Simulation summary

Crystal  Symmetry  System  Functional  Result
YScAl2N4  Cm  -  MACE-MPA-0 (machine-learned potential)  highest phonon frequency at q = 0 for the cell used in the calculation 629.8 cm^-1
Ge3 Sn1 Te4  No. 8  -  GGA-PBEsol  average volume per atom 27 Å^3/atom
Se2 Sr1  No. 139  -  GGA-PBEsol  average volume per atom 29 Å^3/atom
Sb2 Se2 Te1  -  atomically thin sheet  PBE+D3(BJ)  E$_{vac}$ − E$_{VBM}$ 5.4 eV
In6PNAs4  Pmm2  1 + 1 superlattice  GGA-PBEsol  theoretical density 5.677 g/cm³; mean distance to the closest neighbouring atom 2.450 angstrom; unit-cell parameter a 4.142 angstrom; b lattice parameter 12.56 angstrom; lattice parameter c 5.813 angstrom; mean separation ⟨d⟩ between nitrogen and its 4 closest neighbors 2.260 angstrom
Hf1 Se1 Te1  -  atomically thin sheet, two layers, turned 180°, Te over Te  GGA-PBE  D(E) averaged from about 0.2 eV below to about 0.2 eV above E$_{F}$ 0.221 states/eV per atom
Ag1 Al1  No. 129  -  GGA-PBE  D(E) averaged from about 0.4 eV below to about 0.4 eV above E$_{F}$ 0.248 states/eV per atom
Fe1 I2  -  atomically thin sheet, two layers, parallel, I over Fe  rev-vdW-DF2  work function Φ 5.1 eV